Computed values

Cu2HgSnTe3Se in Cm, positive charge carriers (holes) by HSE06 + SOC -> maximum power factor divided by relaxation time at room temperature 5.6 ×10¹⁰ W/(m K² s), maximum power factor divided by relaxation time at 600 K 19 ×10¹⁰ W/(m K² s), maximum power factor divided by relaxation time at 900 K 36 ×10¹⁰ W/(m K² s)
CaMgGeO4 olivine, free carriers (electrons) by HSE06 + SOC -> maximum power factor divided by relaxation time at room temperature 2.7 ×10¹⁰ W/(m K² s), maximum power factor divided by relaxation time at 600 K 7.6 ×10¹⁰ W/(m K² s), maximum power factor divided by relaxation time at 900 K 14 ×10¹⁰ W/(m K² s)
Cd(C4H3N2Cl)2(SCN)2 in P-1, positive charge carriers (holes) by r2SCAN + SOC (remark: The holes are so heavy that they may hop rather than move in bands, which the calculation assumes) -> maximum power factor divided by relaxation time at room temperature 7.7 ×10¹⁰ W/(m K² s), maximum power factor divided by relaxation time at 600 K 6.8 ×10¹⁰ W/(m K² s), maximum power factor divided by relaxation time at 900 K 6.3 ×10¹⁰ W/(m K² s)
cuprous phosphate in P-3m1, positive charge carriers (holes) by r2SCAN + SOC (remark: The undoped crystal's own electrons and holes change the coefficient by 10 μV/K or more up to 10¹⁹ per cm³ at 600 K and up to 10²⁰ at 900 K, and the second set's often at heavier doping and lower temperature too. Those values, of which some even have their sign reversed, hang on the gap, and on giving electrons and holes the same relaxation time. r2SCAN usually makes a gap too narrow. HSE06 gives these bands a gap of 1.96 eV) -> maximum power factor divided by relaxation time at room temperature 23 ×10¹⁰ W/(m K² s), maximum power factor divided by relaxation time at 600 K 28 ×10¹⁰ W/(m K² s), maximum power factor divided by relaxation time at 900 K 26 ×10¹⁰ W/(m K² s)
calcium diazide in Fddd, positive charge carriers (holes) by HSE06 + SOC -> maximum power factor divided by relaxation time at room temperature 27 ×10¹⁰ W/(m K² s), maximum power factor divided by relaxation time at 600 K 36 ×10¹⁰ W/(m K² s), maximum power factor divided by relaxation time at 900 K 41 ×10¹⁰ W/(m K² s)
In2AlN3 in Cmc21, electrons by r2SCAN + SOC -> maximum power factor divided by relaxation time at room temperature 1.6 ×10¹⁰ W/(m K² s), maximum power factor divided by relaxation time at 600 K 4.3 ×10¹⁰ W/(m K² s), maximum power factor divided by relaxation time at 900 K 7.7 ×10¹⁰ W/(m K² s)
Rb2CuVS4 in Fddd, positive charge carriers (holes) by HSE06 + SOC -> maximum power factor divided by relaxation time at room temperature 19 ×10¹⁰ W/(m K² s), maximum power factor divided by relaxation time at 600 K 36 ×10¹⁰ W/(m K² s), maximum power factor divided by relaxation time at 900 K 49 ×10¹⁰ W/(m K² s)
Zn3Mo2O9 in P21/m, free carriers (electrons) by HSE06 + SOC (remark: The electrons are so heavy that they may hop rather than move in bands, which the calculation assumes) -> maximum power factor divided by relaxation time at room temperature 5.0 ×10¹⁰ W/(m K² s), maximum power factor divided by relaxation time at 600 K 7.3 ×10¹⁰ W/(m K² s), maximum power factor divided by relaxation time at 900 K 8.5 ×10¹⁰ W/(m K² s)
In4P6N12S in Cm, free carriers (electrons) by HSE06 + SOC -> maximum power factor divided by relaxation time at room temperature 9.1 ×10¹⁰ W/(m K² s), maximum power factor divided by relaxation time at 600 K 17 ×10¹⁰ W/(m K² s), maximum power factor divided by relaxation time at 900 K 20 ×10¹⁰ W/(m K² s)
BaAuP in P63/mmc, positive charge carriers (holes) by r2SCAN + SOC (remark: The undoped crystal's own electrons and holes change the coefficient by 10 μV/K or more up to 10²⁰ per cm³ at 300 K, up to 10²⁰ at 600 K and up to 10²⁰ at 900 K, and the second set's often at heavier doping and lower temperature too. Those values, of which some even have their sign reversed, hang on the overlap, and on giving electrons and holes the same relaxation time. r2SCAN can close a real gap) -> maximum power factor divided by relaxation time at room temperature 3.5 ×10¹⁰ W/(m K² s), maximum power factor divided by relaxation time at 600 K 14 ×10¹⁰ W/(m K² s), maximum power factor divided by relaxation time at 900 K 28 ×10¹⁰ W/(m K² s)
samarium orthoarsenate in I41/a, positive charge carriers (holes) by r2SCAN + SOC -> maximum power factor divided by relaxation time at room temperature 19 ×10¹⁰ W/(m K² s), maximum power factor divided by relaxation time at 600 K 30 ×10¹⁰ W/(m K² s), maximum power factor divided by relaxation time at 900 K 33 ×10¹⁰ W/(m K² s)
rock-salt CdS in Fm-3m, holes by r2SCAN + SOC (remark: The undoped crystal's own electrons and holes change the coefficient by 10 μV/K or more up to 10¹⁸ per cm³ at 600 K and up to 10¹⁹ at 900 K, and the second set's often at heavier doping and lower temperature too. Those values, of which some even have their sign reversed, hang on the gap, and on giving electrons and holes the same relaxation time. r2SCAN usually makes a gap too narrow. HSE06 gives these bands a gap of 1.23 eV) -> maximum power factor divided by relaxation time at room temperature 130 ×10¹⁰ W/(m K² s), maximum power factor divided by relaxation time at 600 K 220 ×10¹⁰ W/(m K² s), maximum power factor divided by relaxation time at 900 K 290 ×10¹⁰ W/(m K² s)
scheelite-type lutetium vanadate, positive charge carriers (holes) by r2SCAN + SOC -> maximum power factor divided by relaxation time at room temperature 18 ×10¹⁰ W/(m K² s), maximum power factor divided by relaxation time at 600 K 32 ×10¹⁰ W/(m K² s), maximum power factor divided by relaxation time at 900 K 35 ×10¹⁰ W/(m K² s)
Ba(OH)2·H2O in Pmc21, holes by r2SCAN + SOC -> maximum power factor divided by relaxation time at room temperature 25 ×10¹⁰ W/(m K² s), maximum power factor divided by relaxation time at 600 K 39 ×10¹⁰ W/(m K² s), maximum power factor divided by relaxation time at 900 K 40 ×10¹⁰ W/(m K² s)
SrAlB3O7 in Cmme, positive charge carriers (holes) by HSE06 + SOC -> maximum power factor divided by relaxation time at room temperature 19 ×10¹⁰ W/(m K² s), maximum power factor divided by relaxation time at 600 K 34 ×10¹⁰ W/(m K² s), maximum power factor divided by relaxation time at 900 K 38 ×10¹⁰ W/(m K² s)
PbTi2O6 in C2/m, positive charge carriers (holes) by r2SCAN + SOC (remark: The undoped crystal's own electrons and holes change the coefficient by 10 μV/K or more up to 10¹⁸ per cm³ at 900 K, and the second set's often at heavier doping and lower temperature too. Those values hang on the gap, and on giving electrons and holes the same relaxation time. r2SCAN usually makes a gap too narrow. HSE06 gives these bands a gap of 2.24 eV) -> maximum power factor divided by relaxation time at room temperature 26 ×10¹⁰ W/(m K² s), maximum power factor divided by relaxation time at 600 K 52 ×10¹⁰ W/(m K² s), maximum power factor divided by relaxation time at 900 K 64 ×10¹⁰ W/(m K² s)
magnesium scandium sulfide thiospinel, free carriers (electrons) by HSE06 + SOC -> highest power factor normalised by the relaxation time at room temperature with a Seebeck coefficient of magnitude no less than 100 microvolts per K 3.1 ×10¹⁰ W/(m K² s), highest power factor normalised by the relaxation time at 600 K with a Seebeck coefficient of magnitude no less than 100 microvolts per K 26 ×10¹⁰ W/(m K² s)
barium thiocyanate in C2/c, positive charge carriers (holes) by HSE06 + SOC (remark: The holes are so heavy that they may hop rather than move in bands, which the calculation assumes) -> maximum power factor divided by relaxation time at room temperature 9.0 ×10¹⁰ W/(m K² s), maximum power factor divided by relaxation time at 600 K 12 ×10¹⁰ W/(m K² s), maximum power factor divided by relaxation time at 900 K 14 ×10¹⁰ W/(m K² s)
La3InO6 in Cmc21, free carriers (electrons) by r2SCAN + SOC -> maximum power factor divided by relaxation time at room temperature 3.0 ×10¹⁰ W/(m K² s), maximum power factor divided by relaxation time at 600 K 8.1 ×10¹⁰ W/(m K² s), maximum power factor divided by relaxation time at 900 K 14 ×10¹⁰ W/(m K² s)
TeS in P1, free carriers (electrons) by r2SCAN + SOC (remark: The undoped crystal's own electrons and holes change the coefficient by 10 μV/K or more up to 10¹⁸ per cm³ at 900 K, and the second set's often at heavier doping and lower temperature too. Those values hang on the gap, and on giving electrons and holes the same relaxation time. r2SCAN usually makes a gap too narrow. HSE06 gives these bands a gap of 1.33 eV) -> maximum power factor divided by relaxation time at room temperature 5.3 ×10¹⁰ W/(m K² s), maximum power factor divided by relaxation time at 600 K 20 ×10¹⁰ W/(m K² s), maximum power factor divided by relaxation time at 900 K 38 ×10¹⁰ W/(m K² s)
CuAu-type copper indium disulfide, positive charge carriers (holes) by r2SCAN + SOC (remark: The undoped crystal's own electrons and holes change the coefficient by 10 μV/K or more up to 10¹⁹ per cm³ at 600 K and up to 10²⁰ at 900 K, and the second set's often at heavier doping and lower temperature too. Those values, of which some even have their sign reversed, hang on the gap, and on giving electrons and holes the same relaxation time. r2SCAN usually makes a gap too narrow. HSE06 gives these bands a gap of 1.12 eV) -> maximum power factor divided by relaxation time at room temperature 16 ×10¹⁰ W/(m K² s), maximum power factor divided by relaxation time at 600 K 44 ×10¹⁰ W/(m K² s), maximum power factor divided by relaxation time at 900 K 72 ×10¹⁰ W/(m K² s)
ZrAl3-type Pd3In in I4/mmm, electrons by r2SCAN + SOC (remark: The undoped crystal's own electrons and holes change the coefficient by 10 μV/K or more up to 10²¹ per cm³ at 300 K, up to 10²¹ at 600 K and up to 10²¹ at 900 K, and the second set's often at heavier doping and lower temperature too. Those values, of which some even have their sign reversed, hang on the overlap, and on giving electrons and holes the same relaxation time) -> maximum power factor divided by relaxation time at room temperature 0.0071 ×10¹⁰ W/(m K² s), maximum power factor divided by relaxation time at 600 K 0.93 ×10¹⁰ W/(m K² s), maximum power factor divided by relaxation time at 900 K 10 ×10¹⁰ W/(m K² s)
ordered Sr0.5Ca0.5O2 in C2/m, positive charge carriers (holes) by HSE06 + SOC -> maximum power factor divided by relaxation time at room temperature 22 ×10¹⁰ W/(m K² s), maximum power factor divided by relaxation time at 600 K 44 ×10¹⁰ W/(m K² s), maximum power factor divided by relaxation time at 900 K 54 ×10¹⁰ W/(m K² s)
In2TeSe2 in C2/m, electrons by r2SCAN + SOC (remark: The undoped crystal's own electrons and holes change the coefficient by 10 μV/K or more up to 10¹⁹ per cm³ at 900 K, and the second set's often at heavier doping and lower temperature too. Those values hang on the gap, and on giving electrons and holes the same relaxation time. r2SCAN usually makes a gap too narrow. HSE06 gives these bands a gap of 0.91 eV) -> highest power factor normalised by the relaxation time at room temperature with a Seebeck coefficient of magnitude no less than 100 microvolts per K 11 ×10¹⁰ W/(m K² s)